Simulation summary

1. Sr2FeTaO6, thin (010)-oriented layer, ~11 Å thick, outermost O replaced by S: HISS (remark: doubtful: the result may owe much to the strain of another method's geometry) calculated band gap 1.18 eV
2. trigonal Ni2In2Bi [P3m1, no. 156], (11-20)-oriented surface, film thickness 6.6 Å: HSE06 calculated band gap 0.00 eV
3. rhombohedral MgZn3In4As4Se4 [R3m, no. 160]: CAM-B3LYP calculated band gap 3.48 eV
4. Ba2MgF6 [I4/mmm], (100) surface, 6.0 Å film: PBEsol calculated band gap 6.07 eV
5. orthorhombic TaPd2 [Immm, no. 71]: HISS calculated band gap 0.00 eV
6. thenardite-type cadmium orthosilicate, (001)-oriented surface, film thickness 8.9 Å: GW (G0W0 from r²SCAN) calculated band gap 3.50 eV
7. UO2Br [Cmcm], sheet, 2 layers: HSE06+D3(BJ) calculated band gap 2.38 eV
8. cubic NaSr2O6I [Fm-3m, no. 225]: HSE06 calculated band gap 3.73 eV
9. MgZrPd2, thin (110)-oriented layer, ~9 Å thick, outermost Mg replaced by Zn: r²SCAN calculated band gap 0.00 eV
10. monoclinic lithium orthoantimonate (Li3SbO4) [P2/c, no. 13]: PBEsol+D3(BJ) calculated band gap 3.44 eV
11. tetragonal V5Cr3 [P4/mmm, no. 123], (110)-oriented surface, film thickness 8.2 Å: HSE12s calculated band gap 0.00 eV
12. orthorhombic CdZn3Te4 [Pmm2, no. 25]: HSE06 calculated band gap 1.91 eV
13. cubic VCrRuGa [F-43m, no. 216], (110)-oriented surface, film thickness 6.3 Å: r²SCAN (remark: doubtful) calculated band gap 0.00 eV
14. RhPtPd2Ga2, thin (110)-oriented layer, about 7 Å thick, orientation given in the ordered crystal's axes, with aluminum in place of the outermost gallium: HSE06 calculated band gap 0.00 eV
15. tetragonal Ta4WMo5 [P4/mmm, no. 123]: optPBE-vdW calculated band gap 0.00 eV
16. monoclinic TiNbAl6 [C2/m, no. 12]: PBEsol calculated band gap 0.00 eV
17. tetragonal Nb3Ge2 [P4/mbm, no. 127], (100)-oriented surface, film thickness 13.6 Å: PBEsol calculated band gap 0.00 eV
18. monoclinic HfZrSSe3 [Cm, no. 8], atomically thin sheet, 2-layer slab: SCAN calculated band gap 0.87 eV
19. monoclinic RbNaCdO2 [C2/c, no. 15]: SCAN+rVV10 calculated band gap 1.65 eV
20. CaScTaIr2, thin (100)-oriented layer, ≈9-Å-thick layer: HSE06 calculated band gap 0.00 eV
21. triclinic Ga3AlN2P2 [P1, no. 1]: PBEsol (remark: doubtful: it relaxed to a cell whose proportions differ from the given one's by over 8%) calculated band gap 0.00 eV
22. cubic PdHg [P213, no. 198], (001)-oriented surface, film thickness 13.0 Å: HSEsol+SOC calculated band gap 0.00 eV
23. tetragonal Fr2MgF4 [I4/mmm, no. 139]: HSE06 calculated band gap 7.37 eV
24. rhombohedral AgCu8 [R-3, no. 148], (10-11)-oriented surface, film thickness 7.6 Å: r²SCAN+D4 calculated band gap 0.00 eV